Simulation summary

Compound; Space group; System; Theory; Remark; Result
OH-terminated m-HfO2(-111) (terminal OH: 2.3 nm⁻², bridging OH: 2.3 nm⁻²); -; "C atom (bonded to H, 2 C and Hf; one of 5 alike) of intact adsorbed HfCp(NMe2)3, adsorbed at a surface density of 0.76 × 10¹⁴ per cm²"; r²SCAN on r²SCAN+rVV10 geometries; -; "Bader charge on C in the ground state -0.18 e; Bader charge of C with the core hole (hole charge included) -1.29 e; increase in the adsorbate's Bader electron population with the core hole (an overestimate of the charge transfer) 0.09; spread of initial-state C 1s binding-energy shifts over like sites (maximum minus minimum) 0.25 eV"
gaseous SiF2ClBr; -; name: bromochlorodifluorosilane; ωB97M-V without VV10//ωB97X-D3(BJ); -; "μ 0.80 D; electronic contribution to the mean static polarizability 8.41 Å3"
clean InN (11-20); -; reaction Ge (adatom) + In (top layer) → Ge (top layer) + In (adatom) (incorporation of an adatom), in-plane supercell area 1.40 nm²; rev-vdW-DF2//r²SCAN+rVV10; not checked against measurements; ΔE_inc (negative if favourable) -1.44 eV
an isolated pair of neutral O and Pd atoms; -; lowest electronic state found, spin-unrestricted; scalar-relativistic r²SCAN; -; "expectation value of S² at a separation of 0.5 Å 2.04; expectation value of S² at a separation of 0.6 Å 2.04; expectation value of S² at a separation of 0.7 Å 2.03; expectation value of S² at a separation of 0.8 Å 2.01; expectation value of S² at a separation of 0.9 Å 2.00; expectation value of S² at a separation of 1 Å 2.00"
the reaction Ru(PhEt)* + O* → Ru(cyclo[C(CH2CH2)CHCHCHCHCH])* + OH* on Ru(10-15); -; PhEt: ethylbenzene; RPBE//rev-vdW-DF2; this method puts whole depositions too far uphill; reaction energy for separately adsorbed reactants and products -0.02 eV
Al-terminated Al3Ti(110) slab with Ge substituted at one Al site 5.4 Å below the surface; -; -; BEEF-vdW on rescaled rev-vdW-DF2 geometries; the same calculation in rev-vdW-DF2 missed its lab check on pure metals; formation energy of substitutional Ge on the Al site (referenced to the elemental solids) 0.03 eV
amorphous gallium zinc oxide with an atomic Ga:Zn ratio of 2:1; -; "Zn atom (bonded to 4 O; 3.12 Å from the defect) at interstitial H (charge -1; as H on metal; nearest metals Ga at 1.6 Å, Ga at 2.1 Å, Ga at 2.9 Å, Zn at 3.1 Å and Zn at 3.2 Å)"; DFT-r2SCAN; "not checked against measurements; a learned potential made the glass; usually not the lowest form at this charge; includes a lasting rearrangement of the glass; without the cell's charged background, about 0.2 eV higher per unit of positive charge; with the core hole its sign may differ"; "initial-state contribution to the Zn 1s binding energy shift from the average over Zn atoms in the defect-free film -0.24 eV; change in the atom's initial-state Zn 1s binding energy on introducing the defect -0.01 eV"
interstitial H near the interface of amorphous SiO2 on amorphous InGaZnO4 (model 2); -; 1.5 Å into the amorphous SiO2 from interface 1, bonded to 1 O at charge +1, bonded to 1 O at charge -1; DFT-r2SCAN; "one site in one model; one charge is only metastable; includes a wider rearrangement of the stack; the H stays a proton, with its electrons on the stack's own atoms; the same calculation in HSE06 missed its lab check"; E(0/-1) − E_V, with E_V of amorphous InGaZnO4 1.86 eV
gaseous BBr2(OMe2); -; name: dibromo(dimethyl ether)boron; ωB97M-V//ωB97X-D3(BJ); not checked against measurements; EA (adiabatic, anion made up of loosely associated fragments) 1.20 eV
a Si dangling bond (backed by three O) with added Cl near the interface of nitrided SiO2 on Si(001); -; 5.9 Å into the amorphous SiO2 from interface 1; HISS; "one site in one model; the site was built around H, so may be tight; a lower structure may be missing; not checked against measurements"; "energy gain on capture of a free Cl atom (positive if bound) without change of the charge state 0 3.76 eV; BE relative to gas-phase atomic Cl (E_F − E_V = 0 in Si, positive = favorable binding) 3.37 eV; E_bind (isolated Cl atom reference, E_F = E_V + E_g/2 of Si, > 0 if bound) 3.76 eV; BE relative to gas-phase atomic Cl (E_C − E_F = 0 in Si, positive = favorable binding) 3.76 eV"
single Rh adatom at an Mg-substituted A-type step of Rh(111), with every second edge atom replaced by Mg; -; -; DFT-PBEsol; "the adatom is metastable, as it's lower once it enters or rearranges the surface; the added element's arrangement is assumed"; "nearest-neighbour distance to Rh at the foot of the step 2.49 Å; net Bader charge at the bottom of the step -0.29 e; absolute Hirshfeld spin magnetic moment at the base of the step 0.00 Bohr magnetons"
polar orthorhombic (Pca21) Hf0.5Zr0.5O2 with La on 6.25% of the cation sites and compensating vacancies on 1.56% of the O sites; -; (111) film at +1% biaxial strain, one quasi-random Hf15Zr15La2O63 cell, single domain, axis 1 the long one and 3 along the polarization as counted from fluorite; DFT-PBEsol; not checked against measurements; "e33 piezoelectric coefficient -1.34 C/m2; e31 piezoelectric coefficient -1.86 C/m2; e32 piezoelectric coefficient -1.72 C/m2; e15 piezoelectric coefficient -0.32 C/m2; e24 piezoelectric coefficient 0.68 C/m2"
amorphous Ga2O3; -; "O atom (bonded to 3 Ga; 3.09 Å from the defect) at interstitial H (charge +1; as a hydroxyl; nearest metals Ga at 2.5 Å, Ga at 2.6 Å, Ga at 2.6 Å, Ga at 3.2 Å and Ga at 3.3 Å)"; HSE06 on r²SCAN geometries; "such values missed their lab check; a learned potential made the glass"; ¹⁷O quadrupole coupling constant (C_Q) 6.52 MHz
bare NiAl (110) substrate; -; "surface Ni atom (bonded to 6 Al and 4 Ni, and to C of the adsorbate; 0.1 Å below the adsorbate-free surface's top heavy atom) beside intact adsorbed COS, adsorbed at a surface density of 1.08 × 10¹⁴ per cm²"; PBEsol ΔSCF on r²SCAN+rVV10 geometries; "its lab check passed, but had no case like this; at best metastable, as a reacted form is lower"; "E_B(Ni 2p3/2) (E_F = 0, calibrated to one experimental line) 853.03 eV; Ni 2p3/2 BE shift from the substrate signal 0.16 eV"
InGaZnO4 (amorphous, low density, 5.24 g/cm³); -; "O atom (bonded to 1 In, 1 Ga and 2 Zn; 2.82 Å from the defect) at an O vacancy (charge 0; the missing O was bonded to 1 In, 1 Ga and 1 Zn; nearest metals Ga at 1.5 Å, In at 1.9 Å, Zn at 3.0 Å, Zn at 3.4 Å and Zn at 3.7 Å)"; DFT-r2SCAN; "not checked against measurements; a learned potential made the glass; with the core hole its sign may differ"; "initial-state contribution to the O 1s binding energy shift from the average over O atoms in the defect-free film 0.37 eV; change in the atom's initial-state O 1s binding energy on introducing the defect 0.10 eV"
gas-phase dissociative ionization e⁻ + InMe(SH) → In(SH)⁺ + CH3 + 2 e⁻; -; -; PBE0-D3(BJ)//ωB97X-D3(BJ); not checked against measurements; thermochemical threshold E_th(0 K) 9.31 eV
amorphous indium zinc oxide with an atomic In:Zn ratio of 1:1; -; "O atom (bonded to 1 In and 2 Zn; to 1 In and 3 Zn without the defect; 2.77 Å from the defect) at an O vacancy (charge +2; the missing O was bonded to 3 In and 1 Zn; nearest metals Zn at 2.1 Å, In at 2.4 Å, In at 2.6 Å, In at 2.7 Å and Zn at 2.8 Å)"; DFT-r2SCAN; "such values missed their lab check; a learned potential made the glass"; "¹⁷O quadrupole coupling constant (C_Q) 3.31 MHz; EFG tensor asymmetry 0.40"
annealed fcc Al(100) surface with 15.7 randomly deposited O atoms per nm²; -; averaged over 2 independent structures, in-plane cell area 128 Å²; DFT-r2SCAN; not checked against measurements; "k∥-conserving fraction of electron reflection 0.51; electron band-switching probability on reflection 0.09"
gas-phase dissociation 4-CF3C6H4NH2 → C7H5F3N (SMILES [NH]c1ccc(C(F)(F)F)cc1) + H; -; parent molecule: 4-(trifluoromethyl)aniline; PBE0-D3(BJ)//ωB97X-D3(BJ); not checked against measurements; ΔE_diss(0 K) 3.88 eV
the gas-phase reaction VCl3(SH) → VCl3 + SH; -; -; a collision-limit estimate on ωB97M-V//PBE0-D3(BJ); "not checked against measurements; unsure, as CCSD(T) disagrees"; "log10 k_∞ (s⁻¹), upper bound, 200 °C -4.3; log10 k_∞ (s⁻¹), upper bound, 300 °C -0.6; log10 k_∞ (s⁻¹), upper bound, 400 °C 2.1"
clean Co(0001) surface; -; O atom (bonded to O, and to 2 Co of the surface) of intact adsorbed O2, adsorbed at a surface density of 1.19 × 10¹⁴ per cm²; r²SCAN on r²SCAN+rVV10 geometries; at best metastable, as a reacted form is lower; "Bader charge on O in the ground state -0.57 e; Bader charge of O with the core hole (hole charge included) -0.44 e; local spin moment m_s(O) in the ground state 0.16 Bohr magnetons; local spin moment of O in the presence of the core hole 0.02 Bohr magnetons; increase in the adsorbate's Bader electron population with the core hole (an overestimate of the charge transfer) 0.81"
Cl⁺ fragment ion production via e⁻ + HfCl(OH)2 → Hf(OH)2 + Cl⁺ + 2e⁻ in the gas phase; -; -; PBE0-D3(BJ)//ωB97X-D3(BJ); not checked against measurements; thermochemical threshold E_th(0 K) 18.23 eV
the reaction SiBr3I* → SiBr2I* + Br* on Si-terminated C54-TiSi2(111); -; -; harmonic transition-state theory on RPBE//rev-vdW-DF2; the reactant is unbound in this method, so this means little; "log10 k_f(200 °C) in s⁻¹ 7.5; log10 k_f(300 °C) in s⁻¹ 8.4; log10 k_f(400 °C) in s⁻¹ 9.0"
4H-SiC; P63mc; defect pair of a carbon vacancy defect and phosphorus at the carbon position (Vac_{C}–P_{C}), 4H polytype, charge +1, on the C site with 4 Si at 1.89 Å and the C site with 4 Si at 1.88 to 1.90 Å, atom: Si with 2 C at 1.87 Å, 1 P at 2.25 Å and 1 Si at 2.49 Å, 1.7 Å from the defect; DFT-r2SCAN; -; "ground-state Bader charge of Si 1.72 e; Δq_Bader(Si) relative to the pristine bulk -1.01 e"
cubic Dy2O3; -; interstitial tungsten atom (W_{i}); DFT-r2SCAN; "the spin is unsure; a lower state may be missing; 4f moments left out"; "number of singly occupied orbitals in the 0 charge state 0.0; on-site magnetic moment of W in the +5 charge state, integrated over the PAW sphere 0.73 Bohr magnetons; on-site magnetic moment of W in the +4 charge state, integrated over the PAW sphere 1.41 Bohr magnetons; on-site magnetic moment of W in the +3 charge state, integrated over the PAW sphere 2.20 Bohr magnetons; on-site magnetic moment of W in the +2 charge state, integrated over the PAW sphere 1.48 Bohr magnetons; on-site magnetic moment of W in the +1 charge state, integrated over the PAW sphere 0.69 Bohr magnetons"
AlMe3 adsorbed on Pt(111), with a quarter layer of O in fcc hollows (2×2); -; intact molecule, surface coverage 0.94 nm^-2; r²SCAN+rVV10; at best metastable, as a reacted form is lower in r2SCAN+rVV10; "Bader charge on the adsorbate (net, positive for electron loss) 0.09 e; change in surface work function due to the adsorbate -0.05 eV"
amorphous SiO2 with a monoclinic HfO2(001) overlayer; -; "Si atom (bonded to 1 H at 1.44 Å and 3 O at 1.61 to 1.64 Å; bonded to the added H; 1.5 Å into the amorphous SiO2 from the interface) at interstitial H (charge -1; 1.3 Å into the amorphous SiO2 from the interface) in a stack"; HSE06 ΔSCF; "atoms' shifts narrowly missed their lab check; one small model of the interface; the frozen core made Si's shifts 12% too large in test molecules"; ΔE_B(Si 2p) relative to the same atom in the defect-free system -1.75 eV
Si(111) covered by 1 ML H (one per top Si atom); -; "etch step Br2(g) → Br (on a further H) + Br (on a further Si), with the surface's Si-Si and Si-H parted, which frees HBr (the first reaction of Br2 near the Si-Si back bond of (*Si)2SiBr2; once the site has reacted with 1 HBr), 1.15 nm² slab cell"; rev-vdW-DF2//r²SCAN+rVV10; "r2SCAN+rVV10 missed its lab check on barriers; another bond may react more easily"; "activation barrier relative to the adsorbed state 0.72 eV; transition-state energy relative to the separated reactants 0.30 eV; energy barrier for the back reaction 0.40 eV; overall barrier (largest rise from any state to a later one) 0.72 eV"
the gas-phase dissociative ionization e⁻ + TiF4(CO) → TiF3(CO)⁺ + F + 2 e⁻; -; -; ωB97M-V//ωB97X-D3(BJ); not checked against measurements; thermochemical threshold E_th(0 K) 13.71 eV
clean Mo(110) surface; -; "C atom (in C6H16NSi; bonded to H, N and 2 C; one of 2 alike) of reacted SiH3(NiPr2) (split into C6H16NSi (on Mo) and H (on Mo)), adsorbed at a surface density of 0.89 × 10¹⁴ per cm²"; r²SCAN on r²SCAN+rVV10 geometries; "other products may be lower; the hole is probably overscreened in this small cell; a charge-transfer final state, so the main line may lie higher"; "Bader charge of C with the core hole (hole charge included) -0.69 e; increase in the adsorbate's Bader electron population with the core hole (an overestimate of the charge transfer) 0.52"
gas-phase dissociation Ta(NtBu)(NMe2) → Ta(NtBu) + NMe2; -; -; PBE0-D3(BJ)//ωB97X-D3(BJ); not checked against measurements; ΔE_diss(0 K) 3.69 eV
bare RuAl(110); -; "Cl atom (bonded to P; one of 2 alike) of intact adsorbed PCl3, coverage 1.00 per nm²"; r²SCAN ΔSCF on r²SCAN+rVV10 geometries; "not checked against measurements; at best metastable, as a reacted form is lower"; "Cl 2p3/2 binding energy shift relative to Cl bonded to P in gas-phase PCl3 (work function of the adsorbate-free surface added) -2.73 eV; initial-state contribution to the chlorine 2p3/2 chemical shift from chlorine bonded to phosphorus in PCl3 vapour, corrected by adding the adsorbate-free substrate's work function -0.17 eV; core-hole screening part of the Cl 2p3/2 CLS relative to Cl bonded to P in an isolated PCl3 molecule, with the pre-adsorption surface work function added to the binding energy -2.56 eV"